1. Si(110) with one H on every top Si atom after H→Br exchange of 2.4 per nm², lateral cell area of 1.25 nm²: r2SCAN+rVV10 (remark: from a provisional projection) average back-bond ICOHP to Si before surface modification (bonds that stay intact, surface Si that receives 1 added Br) -5.56 eV, final-state average ICOHP of the unbroken back bonds to Si of surface Si atoms having 1 added Br neighbours -5.56 eV